Calculated properties

Crystal & Symmetry & Case & Method & Remark & Result \\
\hline
α-Al2O3 & R-3c & interstitial W, net spin 0 μB at charge 0 and 1 μB at charge -1 & r2SCAN & a lower electronic state was found; one charge is never the lowest (negative U); such values missed their lab check & relaxation energy (charge 0, from the geometry of charge -1) 3.00 eV \\
rutile (TiO$_{2}$) & - & molybdenum at the titanium position (MoTi), μ$_{tot}$(q = +2) = 0 μB, μ$_{tot}$(q = +1) = 1 μB & HISS & depends on the cell's size; such values missed their lab check & relaxation energy (charge +2, from the geometry of charge +1) 1.16 eV; Huang Rhys factor (charge +2, from the geometry of charge +1) 27; effective phonon energy (charge +2, along the +2/+1 configuration coordinate) 37 meV; relaxation energy (charge +1, from the geometry of charge +2) 1.22 eV; Huang Rhys factor (charge +1, from the geometry of charge +2) 34; effective phonon energy (charge +1, along the +2/+1 configuration coordinate) 31 meV \\
Si2N2O & Cmc21 & Mn on Si's site, net spin 2 μB at charge +1 and 3 μB at charge 0 & HISS & such values missed their lab check & relaxation energy (charge +1, from the geometry of charge 0) 1.02 eV; Huang Rhys factor (charge +1, from the geometry of charge 0) 18; effective phonon energy (charge +1, along the +1/0 configuration coordinate) 49 meV; relaxation energy (charge 0, from the geometry of charge +1) 1.10 eV; Huang Rhys factor (charge 0, from the geometry of charge +1) 19; effective phonon energy (charge 0, along the +1/0 configuration coordinate) 50 meV \\
monoclinic HfO$_{2}$ & P2$_{1}$/c, monoclinic & carbon-lanthanum pair (CO–LaHf), oxygen site having 4 hafnium neighbours, mean distance 2.20 Å, excess of spin-up over spin-down worth 1 μB at charge 0 and 0 μB at charge -1 & r2SCAN & such values missed their lab check & relaxation energy (charge 0, from the geometry of charge -1) 1.08 eV; Huang Rhys factor (charge 0, from the geometry of charge -1) 29; effective phonon energy (charge 0, along the 0/-1 configuration coordinate) 31 meV; relaxation energy (charge -1, from the geometry of charge 0) 1.05 eV; Huang Rhys factor (charge -1, from the geometry of charge 0) 30; effective phonon energy (charge -1, along the 0/-1 configuration coordinate) 28 meV \\
cubic Y$_{2}$O$_{3}$ & - & tin at the yttrium position (SnY), yttrium site having 6 oxygen neighbours, mean distance 2.28 Å, excess of spin-up over spin-down worth 1 μB at charge 0 and 0 μB at charge -1 & r2SCAN & one charge is never the lowest (negative U); such values missed their lab check & relaxation energy (charge 0, from the geometry of charge -1) 1.32 eV; Huang Rhys factor (charge 0, from the geometry of charge -1) 41; effective phonon energy (charge 0, along the 0/-1 configuration coordinate) 28 meV; relaxation energy (charge -1, from the geometry of charge 0) 1.28 eV; Huang Rhys factor (charge -1, from the geometry of charge 0) 38; effective phonon energy (charge -1, along the 0/-1 configuration coordinate) 29 meV \\
InGaZnO$_{4}$ & P2/m, monoclinic & fluorine-fluorine pair (F$_{O}$–F$_{i}$), cation-ordered structure, O site coordinated by 2 Ga + 2 Zn, average distance 1.99 Å, total magnetic moment 2 μB for q = +2 and 1 μB for q = +1, metastable configuration for q = +1 & DD-r2SCAN & from an extrapolated curve; such values missed their lab check & relaxation energy (charge +2, from the geometry of charge +1) 1.23 eV; Huang Rhys factor (charge +2, from the geometry of charge +1) 37 \\
β-Si$_{3}$N$_{4}$ & - & magnesium-titanium pair (MgSi–TiSi), μ$_{tot}$(q = +1) = 1 μB, μ$_{tot}$(q = 0) = 0 μB & HSE06 & from an extrapolated curve; such values missed their lab check & relaxation energy (charge +1, from the geometry of charge 0) 0.62 eV; Huang Rhys factor (charge +1, from the geometry of charge 0) 9.2 \\
bixbyite In2O3 & Ia-3 & Te on O's site, net spin 1 μB at charge +3 and 0 μB at charge +2, in a metastable form at charge +3 & HSE06 & it has rearranged away from the named sites; one charge is never the lowest (negative U); such values missed their lab check & relaxation energy (charge +3, from the geometry of charge +2) 0.91 eV; relaxation energy (charge +2, from the geometry of charge +3) 1.09 eV \\